| formula | symmetry | system | theory | remark | net spin moment [μB/atom] |
|---|---|---|---|---|---|
| TbFe2B2 | I4/mmm | - | GGA-PBEsol | - | 1.4 |
| CoGe2I6 | C2/m | - | PBEsol+SOC | - | 0.3 |
| CoRh7 | Fm-3m | - | WC | not the ground state | 0.4 |
| Sc3Zr2TiCo6 | Cmmm | - | r²SCAN | doubtful: two programs disagree under PBEsol | 0.3 |
| Ba2Er2O5 | C2/m | (010) biaxial strain, ε = +2.25% | r²SCAN | - | 0.7 |
| stannite-type CuMn2InSe4 | I-42m | (001) biaxial strain, ε_∥ = -2.25%, ε_⊥ = 0 | HSE06 | - | 0.0 |
| Cu2NiPbO4 | P2/m | lattice parameters set to Cu2NiSnO4 values | vdW-DF-cx | - | 0.2 |
| PbRuTeO6 | P312 | at 2.5 GPa | CAM-B3LYP | - | 0.2 |
| Sr2MnO2Cl2 | I4/mmm | - | MS1 | - | 0.7 |
| Fe5Ga | Cmmm | - | PBEsol+SOC | - | 1.8 |
| Cr7Ir | I4/mmm | - | GGA-PBEsol | doubtful | 0.1 |
| KCoO2 | P4/nmm | - | LDA+U | not the ground state | 1.0 |